DFT results

crystal, space group, system, method, remark, solution energy (against bulk Sn and bulk Pd) [eV]
hexagonal palladium silicide (Pd2Si), P-62m, "point defect Sn_Pd, most stable of the symmetry-inequivalent sites", optB86b-vdW on r2SCAN geometries, not checked against measurements, 1.49